First-principles data

| crystal | symmetry | method | IP [eV] |
|---|---|---|---|
| Si3C2S2 (001) surface | P-4m2 | r²SCAN+D4 | 5.20 |